Calculated properties

PbPt<sub>2</sub>Y (space group P6<sub>3</sub>/mmc) / DFT (r2SCAN) / formation energy -0.86 eV/atom
LiNbO3-type TaLiO<sub>3</sub> / hybrid DFT (HSE06) / calculated minimum direct band gap 5.49 eV [expt.: smallest direct gap = 4.9 eV (298 K)]
TcYC<sub>2</sub> (space group Amm2) / a learned potential, which relaxed it where DFT didn't / MLIP-relaxed volume 13.22 A^3/atom / formation energy E<sub>f</sub> from a purely MLIP-based relaxation -0.165 eV/atom / energy above the convex hull after relaxation with a machine-learned potential alone 198 meV atom⁻¹
Mo<sub>2</sub>TbNaO<sub>8</sub> (space group I-4) / DFT (r2SCAN) (remark: 4f levels left out) / calculated energy band gap 3.62 eV
CsTeO<sub>2</sub>F (space group Cm) / DFT (r2SCAN) / pressure coefficient of the mean refractive index 44.19 10⁻³ per GPa / maximum stress-optic constant C 60.3 per TPa / maximum M<sub>2</sub> (longitudinal acoustic mode) 68.76 10⁻¹⁵ s³/kg
KAuS2 (space group P4/mbm) / DFT (r2SCAN) / low-frequency dielectric constant 8.9
PdTl2 (space group I4/mcm) / DFT-PBEsol / net magnetization 0.00 μB/atom
Ra2BaI3F3 (space group Pmmn) / hybrid DFT (HSE06) / calculated energy band gap 5.19 eV
WC-type TaC (space group P-6m2) / DFT (r2SCAN) / maximum local magnetic moment 0.26 μ_B / saturation magnetic polarisation J<sub>s</sub> 0.33 T / Fermi-level spin polarization magnitude 10 % / ferromagnetic stabilization energy relative to the lowest competing magnetic order 31.7 meV per magnetic atom
Ni<sub>2</sub>ScP<sub>2</sub> (space group I4/mmm) / PBEsol, harmonic / PBEsol frequency of the lowest zone-center optical mode (imaginary given as negative) 151 cm^-1 / highest Γ-point phonon frequency without LO-TO splitting (PBEsol) 496 cm^-1 / PBEsol frequency of the softest cell-doubling mode (negative values denote imaginary modes) 95 cm^-1 / PBEsol frequency of the most unstable phonon mode (negative, or 0 if no mode is unstable) 0 cm^-1 / PBEsol highest phonon frequency ω<sub>max</sub> 496 cm^-1 / PBEsol mean phonon frequency ⟨ω⟩ 249 cm^-1
In<sub>7</sub>Pt<sub>2</sub>Y (space group I4/mmm) / r²SCAN, for the best-conducting or the mean polarisation / energy ħω_pl of the lowest plasma resonance (highest-conductivity or mean polarisation) 12.36 eV
Li3GaF6 (space group Cm) / DFT (r2SCAN) / crystal density 3.33 g cm⁻³ / cohesive energy 4.34 eV/atom